Computed values

crystal & symmetry & theory & D(E) averaged from about 0.2 eV below to about 0.2 eV above E$_{F}$ [states/eV per atom] \\
\hline
rhombohedral Ti$_{3}$MoIr$_{4}$ & R$\bar{3}$m & TM & 0.736 \\